O dangling bond (backed by one Si) with added F near the interface of SiO2 on Si(001), 4.0 Å into the a-SiO2 from interface 1 by TASK (remark: one site in one model; a lower structure may be missing; the passivant doesn't stay bonded at the defect; the defect moves or rebonds away from this site; the same calculation in HSE06 missed its lab check) => (-1/-2) charge transition level above the Si VBM 0.39 eV